Computed values

| crystal | symmetry | system | functional | remark | result |
|---|---|---|---|---|---|
| LiBaBi | P63/mmc, no. 194 | S dopant on a Bi site, site fraction 1/8 | DFT (LDA) | doubtful: it includes the strain energy of another functional's geometry | substitution energy -0.93 eV |
| Al2WO6 | P-31m | - | DFT (r2SCAN) | - | formation energy per atom -2.88 eV per atom |
| VW | Pm-3m, no. 221 | Ti dopant on a vanadium site, site fraction 1/16 | DFT (r2SCAN) | - | mean density of states in a window of roughly ±0.4 eV centred on EF 0.926 states/eV per atom |
| dipotassium tritelluride | Pnma, no. 62 | Bi dopant on a Te site (6-fold site), site fraction 1/24 | DFT (LDA) | - | total spin magnetic moment of the cell 1 μ_B; max. atomic spin moment ms 0.320 μ_B |
| SnSi2Ge3C2 | Pmm2, no. 25 | - | DFT (r2SCAN) | - | mass per unit volume 5.365 g/cm^3; average nearest-neighbor distance 2.089 Å; cell parameter a 2.720 Å; lattice parameter b 8.722 Å; unit-cell edge length c 5.438 Å; mean Si NN distance 1.984 Å |
| Mg2Al3B10 | P6/mmm, no. 191 | - | PBEsol+D3(BJ) | - | mean density of states in a window of roughly ±0.4 eV centred on EF 0.103 states/eV per atom |
| MgIrRhAl(110) surface | F-43m, no. 216 | 10.7 Å thick film | hybrid DFT (HSE06) | - | workfunction 4.46 eV |
| yttrium orthoscandate | Pnma, no. 62 | La dopant on an Y site, site fraction 1/8 | hybrid DFT (HSE06) | - | cell parameter a 5.709 Å; lattice parameter b 7.939 Å; unit-cell edge length c 5.445 Å; mean dopant–neighbour distance over the 6 closest atoms 2.471 Å; ΔV_atom/V_atom 1.183 % |
| FrAg2CuSe2 | C2/m, no. 12 | - | r2SCAN+rVV10 | - | calculated widest band gap in the vicinity of the Fermi level 1.929 eV; calculated occupied-unoccupied gap 1.929 eV |
| PtPdS4 | P21/c, no. 14 | I dopant on a S site (next to 2 Pd and 1 S), 12.5% I doping | PBEsol+DMFT | - | highest long-lived on-site d-electron moment in the paramagnetic (PM) phase 0.025 μ_B; maximum short-time (τ = 0) d-shell moment 0.823 μ_B |
| Zr3PdNiCuAl3 | P-6, no. 174 | neutral Ni-on-Zr antisite, 27-atom supercell | DFT-PBEsol | - | mean density of states in a window of roughly ±0.4 eV centred on EF 0.656 states/eV per atom |
| HfW2TiO8(001) surface | Immm, no. 71 | 6.9 Å thick film | DFT (r2SCAN) | - | workfunction 5.33 eV |
| Ca2SnSe4 | Cmmm, no. 65 | - | N12-SX | - | calculated occupied-unoccupied gap 1.241 eV |
| PtPd8As2(110) surface | C2/m, no. 12 | 7.7 Å thick film | hybrid DFT (HSE06) | - | calculated band-gap energy 0.00 eV |
| CaGa4O7 | C2/c, no. 15 | P dopant on a Ga site (site 2 of 2), site fraction 1/8 | DFT (r2SCAN) | - | calculated widest band gap in the vicinity of the Fermi level 2.357 eV; calculated occupied-unoccupied gap 2.357 eV |
| In2PAs(11-20) surface | P-6m2, no. 187 | 3.9 Å thick film | DFT (r2SCAN) | - | average nearest-neighbor distance 2.697 Å; slab thickness between the outermost nuclei 2.826 Å; separation of the closest pair of atoms 2.670 Å |